Calculated properties

Calculations on monoclinic ordered ScInSe0.5S2.5 in Cm, no. 8 with HSE06+D3 yield an average nearest-neighbor distance at the 6-coordinate Sc site of 2.628 Å.

Calculations on monoclinic Sc3SbSe2Te4 in Pm, no. 6 with r2SCAN+D3(BJ) yield an average nearest-neighbor distance at the 6-coordinate Sc site of 2.849 Å.

With r2SCAN+D3(BJ), we obtain for monoclinic Sc4Sb2Se9 in Cm, no. 8 an average nearest-neighbor distance at the 6-coordinate Sc site of 2.728 Å.

With GGA-PBEsol, we obtain for monoclinic ordered Ba0.5Sr1.5ScO3 in C2, no. 5 (remark: doubtful: the result may have an error that comes from the set-up or the analysis) an average nearest-neighbor distance at the 6-coordinate Sc site of 2.366 Å.

With r²SCAN, we obtain for monoclinic Sc4CuSeS2 in P2/m, no. 10 an average nearest-neighbor distance at the 6-coordinate Sc site of 2.655 Å.